At the r2SCAN+rVV10 level, the reaction NH2* → NH* + H* (ligand's decomposition on a metal; following NH3 → NH2* + H) on pristine Ir(111) surface (slab model with a 1.02 nm² lateral cell) (remark: not checked against measurements) shows a reaction energy of -0.08 eV.